GGA-PBEsol run on CuPt2Zn (I-4m2) finished: electrical resistivity at 300 K = 14 μΩ cm
r²SCAN run on SnAg5 (R32) finished: electrical resistivity at 300 K = 11 μΩ cm
GGA-PBEsol run on W3TiCN3 (Pmm2) finished: electrical resistivity at 300 K = 21 μΩ cm
r²SCAN run on Au2Sc3Mg3 (P-62m), cell parameters taken from Mg3Sc3Rh2 finished: electrical resistivity at 300 K = 41 μΩ cm
GGA-PBEsol run on Al3Cu (P21/m) finished: electrical resistivity at 300 K = 6 μΩ cm
GGA-PBEsol run on Rh3Zn (P-6m2) finished: electrical resistivity at 300 K = 14 μΩ cm
GGA-PBEsol run on Ir3Rh (P4/mmm) finished: electrical resistivity at 300 K = 5 μΩ cm
GGA-PBEsol run on RhPd (P4/mmm) finished: electrical resistivity at 300 K = 8 μΩ cm
r²SCAN run on Ti2NiSi2 (P4/mbm) finished: electrical resistivity at 300 K = 49 μΩ cm
GGA-PBEsol run on TaW4Mo (Cmm2) finished: electrical resistivity at 300 K = 6 μΩ cm
r²SCAN run on Ti4SiC2As (P-6m2) finished: electrical resistivity at 300 K = 28 μΩ cm
r²SCAN run on LuTiSn (P4/nmm) finished: electrical resistivity at 300 K = 46 μΩ cm
r²SCAN run on SnCuRh2 (P4/mmm) finished: electrical resistivity at 300 K = 13 μΩ cm
GGA-PBEsol run on AlCaSi (Cmcm) finished: electrical resistivity at 300 K = 23 μΩ cm
r²SCAN run on SnAg2Au (I-4m2) finished: electrical resistivity at 300 K = 12 μΩ cm
r²SCAN run on Al5Rh4Ta (P4/mmm) finished: electrical resistivity at 300 K = 13 μΩ cm
r²SCAN run on GaPdHf4 (I422) finished: electrical resistivity at 300 K = 78 μΩ cm
GGA-PBEsol run on Au5Ca (P6/mmm) finished: electrical resistivity at 300 K = 12 μΩ cm
GGA-PBEsol run on CdPdNiIn (F-43m) finished: electrical resistivity at 300 K = 9 μΩ cm
r²SCAN run on NiPdB2 (Pmn21) finished: electrical resistivity at 300 K = 29 μΩ cm
GGA-PBEsol run on Au4NiMg2 (I4/mmm) finished: electrical resistivity at 300 K = 14 μΩ cm
GGA-PBEsol run on Al2Mo3Nb3 (Pmm2) finished: electrical resistivity at 300 K = 96 μΩ cm
GGA-PBEsol run on Hf4Si2CN (P-3m1) finished: electrical resistivity at 300 K = 18 μΩ cm
r²SCAN run on LaPtZnAl2 (I4mm) finished: electrical resistivity at 300 K = 22 μΩ cm